Computed values

Calculations on H interstitial defect in amorphous InGaZnO4 (mean of the values at the individual sites) with r2SCAN (remark: a learned potential made the glass; not checked against measurements; the RPA puts such levels lower in energy) yield a charge transition level ε(+1/-1) below the CBM with the -1 state restricted to the hydride of -1.05 eV.